hexagonal titanium orthosilicate in P-6m2, hexagonal, neutral silicon vacancy, relative to the pure elements, supercell of 36 atoms
functional: MACE-MPA-0 (machine-learned potential)
formation energy E_f: 15.66 eV

rhombohedral In3GaP3As in R3m, rhombohedral, neutral arsenic vacancy, relative to the pure elements, supercell of 32 atoms
functional: LAK
remark: doubtful: it includes the strain energy of another functional's geometry
formation energy E_f: 2.22 eV